Calculated properties

* the 180° domain wall on (100) in polar orthorhombic (Pca21) Hf0.75Zr0.25O2, with the tetragonal pattern kept and the polar layers in register, cations ordered with one Zr in each 12-atom cell: r2SCAN+rVV10 (remark: not checked against measurements) polarization change across the domain wall, O staying in its cation tetrahedron 108.0 μC/cm², normal expansion at the domain wall, δ⊥ 2 pm